formula  symmetry  functional  result
Cu₂AgZn₆  C2/m, #12  r²SCAN  Im ε_inter at ħω = 3 eV 15; Im ε_inter at ħω = 5 eV 4.0
Sr₂Rh₂Ge  C2/c, #15  r²SCAN  Im ε_inter at ħω = 0.5 eV 30; Im ε_inter at ħω = 0.75 eV 27; Im ε_inter at ħω = 1 eV 25; Im ε_inter at ħω = 1.25 eV 22; Im ε_inter at ħω = 1.5 eV 21; Im ε_inter at ħω = 2 eV 18
Y2Ni4AsP3  P-4m2  r²SCAN  Im ε_inter at ħω = 0.5 eV 60; Im ε_inter at ħω = 0.75 eV 53; Im ε_inter at ħω = 1 eV 35; Im ε_inter at ħω = 1.25 eV 18; Im ε_inter at ħω = 1.5 eV 17; Im ε_inter at ħω = 2 eV 16
BaAuIn₂Al  I4mm, #107  r²SCAN  Im ε_inter at ħω = 0.5 eV 31; Im ε_inter at ħω = 0.75 eV 25; Im ε_inter at ħω = 1 eV 22; Im ε_inter at ħω = 1.25 eV 26; Im ε_inter at ħω = 1.5 eV 32; Im ε_inter at ħω = 2 eV 15
BaPdCuAl  R3m, #160  r²SCAN  Im ε_inter at ħω = 0.5 eV 36; Im ε_inter at ħω = 0.75 eV 18; Im ε_inter at ħω = 1 eV 20; Im ε_inter at ħω = 1.25 eV 13; Im ε_inter at ħω = 1.5 eV 10; Im ε_inter at ħω = 2 eV 8.0
Y₂IrAu  Fm3̄m, #225  r²SCAN  Im ε_inter at ħω = 0.5 eV 91; Im ε_inter at ħω = 0.75 eV 32; Im ε_inter at ħω = 1 eV 15; Im ε_inter at ħω = 1.25 eV 6.7; Im ε_inter at ħω = 1.5 eV 8.0; Im ε_inter at ħω = 2 eV 9.5
rock-salt lanthanum arsenide  -  r2SCAN+rVV10  Im ε_inter at ħω = 3 eV 8.4; Im ε_inter at ħω = 5 eV 7.6
TiCoPtGa  F-43m  r²SCAN  Im ε_inter at ħω = 3 eV 22; Im ε_inter at ħω = 5 eV 10
ScRh₂Al  P4/mmm, #123  r²SCAN  Im ε_inter at ħω = 0.5 eV 65; Im ε_inter at ħω = 0.75 eV 60; Im ε_inter at ħω = 1 eV 39; Im ε_inter at ħω = 1.25 eV 25; Im ε_inter at ħω = 1.5 eV 20; Im ε_inter at ħω = 2 eV 17
SrIrCuAl₅  Imm2, #44  r²SCAN  Im ε_inter at ħω = 3 eV 12; Im ε_inter at ħω = 5 eV 6.5
LaTaSe₃  C2/m, #12  r²SCAN  Im ε_inter at ħω = 3 eV 7.1; Im ε_inter at ħω = 5 eV 11
AgTaS₂  P6₃/mmc, #194  r²SCAN  Im ε_inter at ħω = 0.5 eV 0.01; Im ε_inter at ħω = 0.75 eV 3.4; Im ε_inter at ħω = 1 eV 11; Im ε_inter at ħω = 1.25 eV 11; Im ε_inter at ħω = 1.5 eV 12; Im ε_inter at ħω = 2 eV 12
Zr2Ir12Si7  P-3  r²SCAN  Im ε_inter at ħω = 3 eV 18; Im ε_inter at ħω = 5 eV 10
Nb₂RhIr₉  P4/mmm, #123  r²SCAN  Im ε_inter at ħω = 0.5 eV 143; Im ε_inter at ħω = 0.75 eV 72; Im ε_inter at ħω = 1 eV 54; Im ε_inter at ħω = 1.25 eV 45; Im ε_inter at ħω = 1.5 eV 42; Im ε_inter at ħω = 2 eV 44
Ba2LuCmO6  Fm-3m  r²SCAN  Im ε_inter at ħω = 3 eV 0.62; Im ε_inter at ħω = 5 eV 1.3
Mg₄Au₅Ge  P4/mmm, #123  r²SCAN  Im ε_inter at ħω = 3 eV 5.9; Im ε_inter at ħω = 5 eV 3.7
La₂Pt₄AuAl₃  P4̄m2, #115  r²SCAN  Im ε_inter at ħω = 3 eV 13; Im ε_inter at ħω = 5 eV 7.6
La2Cu  I4/mmm  r²SCAN  Im ε_inter at ħω = 3 eV 8.8; Im ε_inter at ħω = 5 eV 5.7
LaYZnGa  F4̄3m, #216  r²SCAN  Im ε_inter at ħω = 0.5 eV 31; Im ε_inter at ħω = 0.75 eV 28; Im ε_inter at ħω = 1 eV 21; Im ε_inter at ħω = 1.25 eV 24; Im ε_inter at ħω = 1.5 eV 38; Im ε_inter at ħω = 2 eV 24
La₃Au₂Ga₄  C2/m, #12  r²SCAN  Im ε_inter at ħω = 3 eV 13; Im ε_inter at ħω = 5 eV 9.3
V₆PtGa  Pm3̄, #200  r²SCAN  Im ε_inter at ħω = 0.5 eV 108; Im ε_inter at ħω = 0.75 eV 48; Im ε_inter at ħω = 1 eV 57; Im ε_inter at ħω = 1.25 eV 57; Im ε_inter at ħω = 1.5 eV 44; Im ε_inter at ħω = 2 eV 35
ScIrGa4Al  P4/mmm  r²SCAN  Im ε_inter at ħω = 3 eV 13; Im ε_inter at ħω = 5 eV 9.7
Cs2AgAuCl6  Fm-3m  r2SCAN+rVV10  Im ε_inter at ħω = 3 eV 0.47; Im ε_inter at ħω = 5 eV 1.8
Mg₂NiPdAs₂  Ibam, #72  r²SCAN  Im ε_inter at ħω = 3 eV 11; Im ε_inter at ħω = 5 eV 8.4